Simulation summary

Formula	Space group	Method	Remark	Result
orthorhombic Sc6Mg2Co	Amm2, #38	r²SCAN	-	average QTAIM atomic volume of Sc 18.2 Å^3; average QTAIM atomic volume of Mg 30.2 Å^3; average QTAIM atomic volume of Co 32.0 Å^3
tetragonal ordered Hf0.5Ti0.5Zn3	P4/mmm, #123	r²SCAN	-	Ti spin moment magnitude (with SOC) 0.67 μ_B
monoclinic La6Ru2Ge	C2/c, #15	r²SCAN	-	n(Ge 4s) per atom summed over filled states 1.4; occupied Ge 4s band centre relative to EF -7.87 eV; n(Ge 4p) per atom summed over filled states 2.9; occupied Ge 4p band centre relative to EF -1.69 eV
tetragonal Cs2K2OCl2	I4/mmm, #139	HSE06	-	calculated minimum vertical gap between the valence and conduction bands 2.53 eV; calculated Eg^SOC 2.53 eV
Sr2PdZn3	Pmm2	r²SCAN	-	intensity reflection coefficient at 450 nm 64 %; intensity reflection coefficient at 550 nm 64 %; intensity reflection coefficient at 633 nm 61 %; intensity reflection coefficient at 650 nm 61 %
triclinic C23H27BrO4	P1, #1	r2SCAN+rVV10	-	electron effective mass along a 2.9 m0
Rb2CuNiO4	Fdd2	r2SCAN+U	-	hole eff. mass (a direction) 1.6 m0; hole effective mass along the b axis 4.8 m0
orthorhombic Ti2PdPt	Cmmm, #65	r²SCAN	-	elastic constant C11 326 GPa; elastic constant C12 146 GPa; elastic constant C13 75.5 GPa; elastic constant C22 304 GPa; elastic constant C23 146 GPa; elastic constant C33 330 GPa
trigonal ordered Ba1.5Sr0.5BeO3	P-3m1, #164	r²SCAN	-	electron mass m* in the basal (ab) plane 0.68 m0; me*[001] 0.33 m0
Ba8PdAg2	C2/m	r²SCAN	metallic, and in good metals electrons carry most of the heat	ratio of bulk to shear moduli (K/G) 2.38; longitudinal sound velocity 2.21 km/s; shear-wave speed cs 1.15 km/s; average sound speed v_avg 1.28 km/s; characteristic Debye temperature Θ 103 K; minimum lattice contribution to the thermal conductivity 0.18 W/(m K)
Fe4RhIr3	Pmmm	r²SCAN	-	E_form -0.2 eV per atom
tetragonal BaSrRuO4	I4mm, #107	r²SCAN	-	Drude plasma frequency 2.40 eV; rms electron group velocity at EF 3.64 ×10⁵ m/s; ρλ 33.0 ×10⁻¹⁶ Ω m²; smallest principal plasma frequency 0.51 eV; Drude plasma energy (maximum over directions) 2.92 eV; ρλ product along the best axis 22.5 ×10⁻¹⁶ Ω m²